Computed values

r2SCAN+rVV10 with HSE06 band edges gives a film of Ba₂HfS₄(101) on monoclinic ZrO₂(110) a barrier height for holes going from Ba₂HfS₄ to ZrO₂ of 1.96 eV and a barrier height for electrons going from ZrO₂ to Ba₂HfS₄ of -1.62 eV.

r2SCAN+rVV10 gives P-3m1 Ta2C(10-10) on P63mc AlN(10-10) (remark: this method failed a lab check: work of separation) a work of separation (WoS) of 4.50 J/m².

r2SCAN+rVV10 gives Mg₂NF(001) deposited on BaZrO₃(100) a work of separation (WoS) of 2.73 J/m², a shortest nearest-neighbour distance across the interface of 2.04 Å and an interfacial dipole energy of -0.372 eV.

r2SCAN+rVV10 with HSE06 band edges predicts that a film of InGaAs₂(100) [zincblende (110)] on rhombohedral BaTiO₃(11-20) has a barrier height for holes going from InGaAs₂ to BaTiO₃ of 3.45 eV and a barrier height for electrons going from BaTiO₃ to InGaAs₂ of 0.339 eV.

r2SCAN+rVV10 with HSE06 band edges gives Pnma Ni2Si(001) on F-43m SiC(110) (remark: this method failed a lab check: a barrier's change between two metals on one substrate) an n-type SBH of 0.762 eV and a p-type SBH of 1.46 eV. In the lab, Ni2Si on SiC (4H) shows a Schottky barrier for electrons of 1.2 eV (low-doped n-type) and a Schottky barrier for holes of 0.75 eV (Al-implanted p-type, 1e20 cm-3, annealed ohmic contact, thermionic field emission analysis, contact resistivity vs temperature).

HSE06+SOC gives the AlAs₀.₀₆₂₅P₀.₉₃₇₅/Al₀.₈₁₂₅Ga₀.₁₈₇₅P heterojunction, pseudomorphic on GaP(001) a barrier height for electrons going from AlAs₀.₀₆₂₅P₀.₉₃₇₅ to Al₀.₈₁₂₅Ga₀.₁₈₇₅P of 0.118 eV, a barrier height for holes going from AlAs₀.₀₆₂₅P₀.₉₃₇₅ to Al₀.₈₁₂₅Ga₀.₁₈₇₅P of -0.0454 eV, a calculated bandgap of AlAs₀.₀₆₂₅P₀.₉₃₇₅ of 2.14 eV and a calculated bandgap of Al₀.₈₁₂₅Ga₀.₁₈₇₅P of 2.21 eV.

r2SCAN+rVV10 predicts that MgGeP₂(001) deposited on WSe₂(0001) has a work of separation (WoS) of 0.306 J/m², a shortest nearest-neighbour distance across the interface of 3.09 Å and an interfacial dipole energy of 0.0992 eV.

r2SCAN+rVV10 predicts that MnAl(001) deposited on tetragonal BaTiO₃(100) (remark: this method failed a lab check: work of separation) has a work of separation (WoS) of 3.16 J/m².